First-principles data

rhombohedral SrBiFeNbO6 [R3, No. 146], -2.25% equibiaxial strain in (0001)
functional: DFT (PBEsol)
atomic volume: 12.5 A^3/atom

cubic K3SbO4 [P-43n, No. 218]
functional: MACE-MPA-0 (machine-learned potential)
atomic volume: 21.7 A^3/atom